DFT results

We ran r2SCAN on orthorhombic SrCaZnP<sub>2</sub> (space group Cmc2<sub>1</sub>) (300 K) and found that its lattice thermal conductivity within one 100 nm grain (a) is 3.1 W/(m K), its lattice thermal conductivity within one 100 nm grain (b) is 0.79 W/(m K) and its lattice thermal conductivity within one 100 nm grain (c) is 1.4 W/(m K).

We ran r²SCAN+U on trigonal BiFePtO<sub>6</sub> (space group P-31c) (300 K) and found that its lattice thermal conductivity within one 100 nm grain (a) is 7.0 W/(m K), its lattice thermal conductivity within one 100 nm grain (b) is 7.0 W/(m K) and its lattice thermal conductivity within one 100 nm grain (c) is 7.5 W/(m K).